A15 AuTa3 (#223) | rMS-RPBEl | density of states within about 0.4 eV of the Fermi level 1.105 states/eV per atom
Nb3Te (Pm-3n), Br substituting for Te, 1 in 16 | rMS-RPBEl | density of states within about 0.4 eV of the Fermi level 0.535 states/eV per atom
In3Au4Sb3 (#156), neutral Au monovacancy (VAu) (site 4 of 4), 30-atom supercell | vdW-DF | density of states within about 0.4 eV of the Fermi level 0.380 states/eV per atom
Ag2Te2Se (#2), S substitutional on Te (STe), sublattice concentration 1/14 | DFT (r2SCAN) | density of states within about 0.4 eV of the Fermi level 0.502 states/eV per atom
Ir2CuZn5 (I4/mmm), Ru substituting for Ir, 1 in 8 | DFT (PBEsol) | density of states within about 0.4 eV of the Fermi level 0.344 states/eV per atom
Hf4Nb2TiC7 (Imm2), Zr substituting for Nb (site 1 of 2), 1 in 4 | DFT (PBEsol) | density of states within about 0.4 eV of the Fermi level 0.228 states/eV per atom
Al3Pd5 (#55) | r2SCAN-L | density of states within about 0.4 eV of the Fermi level 0.329 states/eV per atom
Mg17Ba2 (#166) | DFT (PBEsol) | density of states within about 0.4 eV of the Fermi level 0.507 states/eV per atom
r-Al2Ti | optPBE-vdW | density of states within about 0.4 eV of the Fermi level 0.460 states/eV per atom
Ir4Ni (R-3m), Ag substituting for Ni, 1 in 7 | hybrid DFT (HSE06) | density of states within about 0.4 eV of the Fermi level 0.704 states/eV per atom
Cu3AsS2Se2 (#42) | DFT (PBEsol) | density of states within about 0.4 eV of the Fermi level 0.359 states/eV per atom
Zr5Ga3 (I4/mcm) | DFT (r2SCAN) | density of states within about 0.4 eV of the Fermi level 0.973 states/eV per atom